Calculated properties

AlN (P63mc) with Sc on 2.78% of the Al sites (1.3×10²¹ cm⁻³), periodic array of neutral dopants, at the undoped r2SCAN lattice, no spin-orbit coupling | HSE06 on r²SCAN geometries (remark: not checked against measurements) | mean energy of the Sc d level in the conduction band relative to the VBM: 6.42 eV | lower edge of the Sc d level in the conduction band relative to the VBM: 6.02 eV | energy above the valence band edge of the top of the Sc d level in the conduction band: 6.73 eV | filling fraction of the Sc d band within the conduction band: 0.0 % | Sc-projected weight of the Sc d resonance in the conduction band: 58 %
1L CuBiP<sub>2</sub>S<sub>6</sub> (CuInP<sub>2</sub>S<sub>6</sub> prototype), P up, relaxed from a polar starting geometry | GGA-PBEsol (remark: the same calculation in r2SCAN+rVV10 missed its lab check) | vertical position of the mobile cation relative to the layer centre (positive up): 1.349 Å
cubic Y2O3 (Ia-3), Ca on Y's site next to N on O's site, charge +2, spin 1, on the Y site with 6 O at a mean 2.28 Å, about C1 symmetry, nucleus: N with 1 O at 1.26 Å, 1 Ca at 2.45 Å and 2 Y at 2.67 to 2.70 Å, part of the defect and with the most spin | r²SCAN on HSE06 geometries (remark: in a test radical the isotropic part was over 25% off the all-electron value) | a<sub>iso</sub>(¹⁴N): 36.3 MHz | ¹⁴N anisotropic hyperfine constant b (A∥ = a + 2b): -18.3 MHz
hydroxylated hexagonal La<sub>2</sub>O<sub>3</sub>(0001) surface at a coverage of 10.0 OH nm⁻², surface O atom (bonded to 2 La, and to Si of the adsorbate; 0.1 Å above the adsorbate-free surface's top heavy atom) beside reacted SiCl4 (split into Cl3Si (on O) and Cl (on La)), surface coverage 0.83 nm⁻² | PBEsol ΔSCF on r²SCAN+rVV10 geometries (remark: its lab check passed, but had no case like this; one of several forms of this termination; the surface is metastable, as it has a lower form; other products may be lower; a little less sure, as it converged slowly) | binding energy E<sub>b</sub> of the oxygen 1s level with respect to the vacuum level of the surface without adsorbates (calibrated to one measured line): 534.35 eV
a shorted capacitor of polar (Pca21) Hf0.5Zr0.5O2 (001) between W(110) electrodes, 8 cation planes thick, ordered alloy, bcc W strained to fit the film, abrupt single-domain model, polarization counted from cubic fluorite, with Ta in place of the metal of the electrode's first plane at its top interface, polarized toward the top interface | HSE06 band edges on the r²SCAN+rVV10 line-up (remark: this method missed its lab check) | n-type Schottky barrier with polarisation pointing away from the interface: 1.92 eV | electron Schottky barrier height with polarization pointing toward the interface: 1.83 eV | E<sub>F</sub> − E<sub>V</sub> at the interface that the polarisation points away from: 3.84 eV | Φ<sub>p</sub> (P pointing toward the interface): 3.93 eV
α-cristobalite SiO2(101) with 4.9 single silanols per nm², band of the Si-O stretch of OH bonded to Si (mixed with the motion of the slab's own bonds; the higher in wavenumber of 2 such; 2 modes per cell) at the reacting site after the step O-SiMe3* + SiCl4 → O-SiCl3* + SiMe3Cl (earlier: SiMe3(NMe2) binds at O-H and loses NMe2 as HNMe2), 1.6 nm² cell | GGA-PBEsol (remark: the product may have lower forms) | average length of the stretching bonds: 1.625 Å
a free-standing (101) film of 8 cation layers cut from polar orthorhombic (Pca21) HfO2, polar axis c, at +3% biaxial strain, with 1 × (OH⁻ added on the positive face and H⁺ added on the negative face) per 39 Å² cell | r²SCAN on r²SCAN+rVV10 geometries (remark: not checked against measurements; the bare film is only metastable) | ΔE per surface charge pair added by H<sub>2</sub>O uptake, vs. the bare slab (negative if favorable): -2.774 eV
MgO (magnesia), Li<sub>Mg</sub>–Ga<sub>Mg</sub> center, charge +1, spin 1/2, about Cs symmetry, nucleus: Mg with 6 O at 2.00 to 2.22 Å, 2.22 Å from the atom with the most spin | HSE (remark: HSE06, which gave the structure, may spread the hole too far) | ²⁵Mg quadrupolar coupling constant C<sub>Q</sub>: 4.91 MHz | quadrupole asymmetry parameter: 0.03 | integrated spin magnetization in the atom's Voronoi volume: 0.003 electrons | s-projected spin magnetization within the atom's PAW sphere: -0.003 electrons | d contribution to the site's PAW-sphere spin magnetisation: 0.002 electrons
solid Fe(C7H7O2)(C5H5) (C7H7O2 has SMILES COC([O-])=C1C=CC=C1), P21/c phase, molecular solid, 8 formula units in each primitive cell | PBE0-D4//rev-vdW-DF2 (remark: the same calculation in rev-vdW-DF2 missed its lab check on differences between like compounds) | E<sub>sub</sub> (no ZPE or thermal corrections): 94.1 kJ mol⁻¹ | Δ<sub>sub</sub>H at 298 K (approximated by static Δ<sub>sub</sub>E − 2RT): 89.2 kJ mol⁻¹ | dispersion component (D4) of the static energy of sublimation: 90.5 kJ mol⁻¹
TS2 (Si–O hydrolysis assisted by H<sub>3</sub>PO<sub>4</sub>, SiO<sub>2</sub> model cluster Si(OSiH<sub>3</sub>)<sub>2</sub>(OH)-OH, aqueous phase), 3 further explicit waters, etchant at 1 mol/L, associative path; at this point: Si-O breaks and 2 H transfers | B3LYP-D4/C-PCM | Si–O distance to the leaving group: 1.809 Å | magnitude of the imaginary vibrational frequency: 598 1/cm
Ge_2Si≡Ge• near SiO<sub>2</sub> on relaxed Si<sub>0.25</sub>Ge<sub>0.75</sub>(001), 0.5 Å into the Si0.25Ge0.75 from interface 2, total charge -1, reaction: Ge-H + H in a bond of the channel → bare Ge + H2 | r²SCAN + harmonic transition-state theory (remark: one path at one site in one model; the bonds that change differ from those named; the products have a lower arrangement; only H's modes are counted, with one too many at the saddle; no tunnelling; the same calculation in HSE06 missed its lab check) | reverse-rate isotope ratio, H over D, at T = 125 °C: 1.6 | reverse-rate isotope ratio, H over D, at T = 400 °C: 1.4
RuSi (ruthenium monosilicide) (Pm-3m), Ar bound to the Ru vacancy, Ar with 8 Si and 6 Ru neighbors | r²SCAN (remark: rough, from a coarse k-mesh) | relaxation volume ΔV<sub>rel</sub>: 15.1 Å^3
N<sub>2</sub>H<sub>4</sub> adsorbed on Ir(111) precovered with 2.5 Me-amd per nm², 1.61 nm² cell, Me-amd: N,N'-dimethylacetamidinate | RPBE//rev-vdW-DF2 (remark: the same calculation in rev-vdW-DF2 missed its lab check on clean surfaces) | surface binding energy of the adsorbate, E<sub>b</sub> (negative if bound): -0.35 eV
monoclinic zirconium dioxide, Vac<sub>O</sub>–Cl<sub>O</sub> center, charge 0, spin 1/2, on the O site with 3 Zr at a mean 2.09 Å and the O site with 3 Zr at a mean 2.09 Å, about C1 symmetry, nucleus: Zr with 6 O at 2.03 to 2.32 Å, 4.01 Å from the atom with the most spin | r²SCAN on HSE06 geometries (remark: hardly checked against measurements for such a metal; much of the isotropic part may be the PAW potential's error; the isotropic part is numerically unsure by about 3 MHz; the orbital term is left out, and may be large; the isotropic part lacks core polarization; in a test radical the isotropic part was over 25% off the all-electron value) | ⁹¹Zr isotropic hyperfine coupling constant: 14.9 MHz
In-Ga-Zn oxide (amorphous, 2:1:3 metal atomic ratio), O atom (bonded to 1 In, 1 Ga and 1 Zn at 1.84 to 2.08 Å), defect-free, melt-quenched sample 5 | LAK on r²SCAN geometries (remark: such values missed their lab check; a learned potential made the glass) | electric quadrupole coupling constant C_Q of the O-17 nucleus: 4.49 MHz
IrSi (iridium monosilicide) (Pnma), F bound to the Si vacancy, F in 4-fold Ir coordination | r²SCAN | F vibrational energy ħω (lowest of three modes, frozen host lattice): 15 meV | intermediate ħω of the three localized F modes in a rigid host lattice: 22 meV | energy of the highest of the three local vibrational modes of F in a frozen host lattice: 39 meV
H at the Σ9 (114)[1-10] symmetric tilt grain boundary in fcc Rh, 0.82 solute atoms per nm² | r²SCAN (remark: this method missed its lab check) | energy change on moving the solute from its most stable bulk Rh site to the most stable segregation site (negative if bound): -0.21 eV
an extra Co atom in amorphous Y2O3, charge +1, Fermi level at mid-gap, mean over cells' lowest sites | r²SCAN (remark: not checked against measurements; a learned potential made the glass; the glass settled further in some cells) | solution energy referenced to bulk Co: 0.71 eV | solution energy referenced to the isolated Co atom: -3.92 eV
cubic rocksalt (B1) Al<sub>0.75</sub>Sc<sub>0.25</sub>N with calcium and silicon substituting 2.08% and 2.08% of the cations, respectively, zero stress, one Al<sub>34</sub>Sc<sub>12</sub>SiCaN<sub>48</sub> special quasirandom structure (SQS) | r²SCAN+rVV10 | effective coordination of Si atoms: 6.0 | average bond length l<sub>av</sub> of Si: 1.965 Å | effective coordination of N atoms: 5.8 | average bond length l<sub>av</sub> of N: 2.078 Å
CdTe (cadmium telluride) (F-43m), uniaxial strain ε<sub>zz</sub>, z ⊥ (100), ε<sub>xx</sub> = ε<sub>yy</sub> = ε<sub>xy</sub> = 0 | RPBE (remark: past the first instability in r2SCAN) | true stress in tension at 45% strain: 8.76 GPa | true stress in tension at 48% strain: 8.76 GPa | true stress in tension at 51% strain: 8.70 GPa | true stress in tension at 54% strain: 8.58 GPa
Ge (germanium), Vac<sub>Ge</sub>–S<sub>Ge</sub> center, minimum-energy configuration at every charge state | HSE (remark: the spin is unsure) | acceptor level (0/-) above E<sub>v</sub>: 0.31 eV | pressure coefficient of the energy separation from the VBM up to the (0/-1) level: -9 meV/GPa | pressure coefficient of the energy separation from the (0/-1) level up to the CBM: 60 meV/GPa
antiparallel bilayer of CdI2-type ZnBr2 on PtSe2 with its upper layer shifted 1/6 of the cell's long diagonal from AbC CbA stacking, heterostructure strained to a common lattice, labels start at the bottom plane, capital letters mark anions, AbC AcB stacking sits at 1/3 | r²SCAN+rVV10 (remark: not checked against measurements) | relative energy ΔE (reference: AbC AcB stacking): 36.88 meV per unit cell | interlayer spacing d (between the facing atomic planes): 3.598 Å | dipole potential step (upper vacuum relative to lower vacuum): 123.3 mV
aqueous cleavage of the Si-Si bond of SiF<sub>3</sub>-SiF<sub>3</sub> (a cluster model of silicon) by F⁻, associative attack at 1 molar etchant, with 3 more water molecules included explicitly | LC-ωPBE-D3(BJ)/SMD//B3LYP-D4 (remark: this method missed its lab check) | Gibbs energy change ΔG for forming the prereaction complex from the separated reactants at 25 °C: 17.7 kJ mol⁻¹ | relative Gibbs energy of intermediate 1 (adduct, 25 °C, separated reactants = 0): -45.3 kJ mol⁻¹ | ΔG(isolated reactants → TS2) at 25 °C (Si-F formation and 3 H transfers in TS2): -25.8 kJ mol⁻¹ | ΔG(IM2) relative to isolated reactants (adduct, T = 25 °C): -69.4 kJ mol⁻¹ | ΔG(TS3) vs. separated reactants, Si–Si bond breaking, T = 25 °C: -5.3 kJ mol⁻¹ | free energy of the third intermediate, with the bond cleaved and a new group attached to the centre, with respect to the isolated reactants at 25 °C: -20.7 kJ mol⁻¹
aqueous-phase reaction of two molecules of HF with the low-k SiCOH model cluster Si(OSiH<sub>3</sub>)(OH)<sub>2</sub>–CH<sub>3</sub> that breaks the Si–C bond, associative reaction path, 1 M etchant as a preformed complex, 3 added explicit waters | ωB97M-V/C-PCM//B3LYP-D4 (remark: this method missed its lab check) | Gibbs free energy of activation ΔG‡ at 25 °C for the greatest climb from the reactants or any previously reached minimum: 180.1 kJ mol⁻¹ | decadic logarithm of the Eyring–Polanyi rate per bond in s⁻¹ at 25 °C with the pre-formed etchant complex at 1 mol dm⁻³: -18.8